Simulation summary

Q: What does PBEsol+SOC give for LiFeHfTiO6 [R3] (remark: doubtful: it includes the strain energy of another functional's geometry)?
A: The energy of mixing from LiFeTi2O6 and LiFeHf2O6 in the R3 structure is -0.935 meV/atom.